Computed values

With r2SCAN+rVV10, we obtain for an inhibitor layer of (dimethylamino)dimethyl(octyl)silane (bound by SiMe2(nOct)(NMe2) → SiC12H28N* + ½ H2) on bare (111) face of copper (lateral cell area: 1.48 nm²) (remark: this method missed its lab check on layers' densities and losses) a full-layer coverage, until sites run out or further molecules gain over 0.6 eV less than the first of 1.3 molecules per nm².

With rev-vdW-DF2//r2SCAN+rVV10, we obtain for an inhibitor layer of acetylacetone (enol) (bound by Hacac + OH* → C5H7O2* + H2O) on hydroxylated monoclinic ZrO2(-111) with 4.5 bridging OH nm⁻² (lateral cell area: 1.33 nm²) (remark: r2SCAN+rVV10 missed its lab check on layers' densities and losses) a full-layer coverage, until sites run out or further molecules gain over 1.0 eV less than the first of 3.0 molecules per nm².

Calculations on an inhibitor layer of bis(dimethylamino)dimethylsilane (bound by SiMe2(NMe2)2 + H* → SiC4H12N* + C2H7N) on β-Si3N4(0001) with surface group densities of 6.0 nm⁻² (OH) and 6.0 nm⁻² (NH) (lateral cell area: 1.50 nm²) with HSE06-D3(BJ)//r2SCAN+rVV10 (remark: r2SCAN+rVV10 missed its lab check on layers' densities and losses; the slab has a lower form) yield a full-layer coverage, until sites run out or further molecules gain over 0.6 eV less than the first of 2.0 molecules per nm².

With ωB97M-V//r2SCAN+rVV10, we obtain for an inhibitor layer of acetylacetone (enol) (bound by Hacac + H* → C5H7O2* + H2) on Si(100)-2×1:H, with a single H on every dimer atom (lateral cell area: 1.18 nm²) (remark: r2SCAN+rVV10 missed its lab check on layers' densities and losses; this layer may not form) a full-layer coverage, until sites run out or further molecules gain over 0.5 eV less than the first of 3.4 molecules per nm².

Calculations on an inhibitor layer of (dimethylamino)dimethyl(octyl)silane (bound by SiMe2(nOct)(NMe2) + H* → SiC10H23* + C2H7N) on amorphous SiO2 surface with an OH density of 4.1 nm⁻² (lateral cell area: 1.45 nm²) with ωB97M-V//r2SCAN+rVV10 (remark: r2SCAN+rVV10 missed its lab check on layers' densities and losses; one patch of a glass that a learned potential made; the slab has a lower form) yield a full-layer coverage, until sites run out or further molecules gain over 0.6 eV less than the first of 2.8 molecules per nm².

Calculations on an inhibitor layer of diethyl sulfide (bound by Et2S → C2H5S* + C2H5*) on bare (110) face of tungsten (lateral cell area: 1.48 nm²) with RPBE//r2SCAN+rVV10 (remark: r2SCAN+rVV10 missed its lab check on layers' densities and losses) yield a full-layer coverage, until sites run out or further molecules gain over 2.0 eV less than the first of 2.7 molecules per nm².

With rev-vdW-DF2//r2SCAN+rVV10, we obtain for an inhibitor layer of trimethoxy(phenyl)silane (bound by SiPh(OMe)3 → SiC9H13O3* + ½ H2) on bare (110) face of molybdenum (lateral cell area: 1.54 nm²) (remark: r2SCAN+rVV10 missed its lab check on layers' densities and losses) a full-layer coverage, until sites run out or further molecules gain over 2.0 eV less than the first of 1.3 molecules per nm².

With ωB97M-V//r2SCAN+rVV10, we obtain for an inhibitor layer of benzenethiol (bound by PhSH + OH* → C6H5S* + H2O) on amorphous HfO2 with 6.7 OH per nm² (1.19 nm² cell) (remark: r2SCAN+rVV10 missed its lab check on layers' densities and losses; one patch of a glass that a learned potential made; the full layer is unfavourable at 200 °C and 100 Pa) a full-layer coverage, until sites run out or further molecules gain over 0.7 eV less than the first of 4.2 molecules per nm².